We ran DFT (r2SCAN) on Rh7B3 (space group P63mc) and found that its 300 K resistivity of 8-nm-wide square nanowires from r2SCAN, corrected for spin-orbit interaction where applicable is 116.8 micro-ohm cm, its electron Drude lifetime τD at room temperature from r2SCAN, with spin–orbit correction if any is 7.4 fs, its phonon-limited resistivity at 77 K from the Ziman formula (r2SCAN, including any spin-orbit correction) is 17.96 micro-ohm cm, its Drude plasma frequency from r2SCAN, SOC-corrected where applicable is 2.45 eV, its temperature coefficient of resistivity (TCR) due to electron-phonon scattering at room temperature is 0.366 % per K and its r2SCAN electrical resistivity anisotropy ratio (max/min, including any SOC correction) is 1.07. When Ti6O2N (space group P-31m) is calculated with DFT (r2SCAN), the 300 K resistivity of 8-nm-wide square nanowires from r2SCAN, corrected for spin-orbit interaction where applicable is 93.8 micro-ohm cm, the electron Drude lifetime τD at room temperature from r2SCAN, with spin–orbit correction if any is 7.4 fs, the phonon-limited resistivity at 77 K from the Ziman formula (r2SCAN, including any spin-orbit correction) is 7.37 micro-ohm cm, the Drude plasma frequency from r2SCAN, SOC-corrected where applicable is 2.75 eV, the temperature coefficient of resistivity (TCR) due to electron-phonon scattering at room temperature is 0.417 % per K and the r2SCAN electrical resistivity anisotropy ratio (max/min, including any SOC correction) is 1.16. When B₂Co₂La (space group #139) is calculated with DFT (r2SCAN), the 300 K resistivity of 8-nm-wide square nanowires from r2SCAN, corrected for spin-orbit interaction where applicable is 30.9 micro-ohm cm, the electron Drude lifetime τD at room temperature from r2SCAN, with spin–orbit correction if any is 14.5 fs, the electron-phonon resistivity at 77 K in the Ziman approximation is 2.89 micro-ohm cm, the Drude plasma frequency from r2SCAN, SOC-corrected where applicable is 3.82 eV, the r2SCAN phonon-limited temperature coefficient of resistivity α at room temperature with any correction for spin-orbit coupling is 0.420 % per K and the r2SCAN electrical resistivity anisotropy ratio (max/min, including any SOC correction) is 1.40. When Th3P4-type La₃S₄ is calculated with DFT (r2SCAN), the 300 K resistivity of 8-nm-wide square nanowires from r2SCAN, corrected for spin-orbit interaction where applicable is 381.2 micro-ohm cm, the electron Drude lifetime τD at room temperature from r2SCAN, with spin–orbit correction if any is 3.1 fs, the phonon-limited resistivity at 77 K from the Ziman formula (r2SCAN, including any spin-orbit correction) is 67.15 micro-ohm cm, the Drude plasma frequency from r2SCAN, SOC-corrected where applicable is 2.11 eV, the r2SCAN phonon-limited temperature coefficient of resistivity α at room temperature with any correction for spin-orbit coupling is 0.352 % per K and the r2SCAN electrical resistivity anisotropy ratio (max/min, including any SOC correction) is 1.00.